According to r2SCAN+rVV10 with HSE06 band edges, an In atom occupying a Cd lattice site (In_Cd) in stannite Cu₂CdSiTe₄ (I-42m, no. 121) has a no. of unpaired e⁻ (charge +1) of 0.00, a no. of unpaired e⁻ (charge 0) of 1 and a no. of unpaired e⁻ (charge -1) of 0.00. At the DFT-r2SCAN level, aluminum dissolved at low concentration in WCoP (Pnma, no. 62) (remark: it replaces W) shows an E_sol at the solubility limit of 0.98 eV and a volume difference relative to the pure host of -0.7 Å³ per solute atom. According to DFT-r2SCAN, SrTiPt₂Al(101) (I-4m2, no. 119) (Ti-terminated, with Pt beneath) has an E_vac − E_F of 3.5 eV. According to DFT-HSE06, P migration by the interstitial mechanism in GeO2 (P3121) (α-quartz, charge +5) has a migration barrier along [0 0 1] of 2.34 eV. At the DFT-HSE06 level, BaSrTeSe(10-11) (R3m, no. 160) (terminated by a half layer of Te, with Sr beneath, from the bulk band edges) shows an electron affinity of 3.2 eV. According to DFT-r2SCAN, the random-alloy phase of (GdₓDy₁₋ₓ)₂O₃ (x = 0.25) (Ia-3, no. 206) has a mixing enthalpy of 1.6 meV/atom, an alloy interaction parameter of 0.022 eV per shared site, a net spin magnetic moment excluding Dy 4f moments of 0.00 Bohr magnetons per atom, a crystallographic density D_x of 8.15 g/cm³ and an excess volume relative to Vegard's law of 0.0 %. At the PBE0 level, Al on Hf's site next to interstitial F in monoclinic HfO2 (P21/c) (remark: Al_Hf–F_i can rearrange into a lower defect; F_i can rearrange into a lower defect) shows a binding energy of the complex for Al_Hf⁻ + Fᵢ⁻ -> (Al_Hf-Fᵢ)²⁻ (energy cost of separating the pair) of 0.08 eV. According to DFT-r2SCAN, the (101) surface of Ca3Ga2O6 (I4/mmm) (ending in GaO over O) has a Δz of surface Ga (positive away from the slab center) of -0.19 angstrom and a Δz of surface O (positive away from the slab center) of 0.09 angstrom.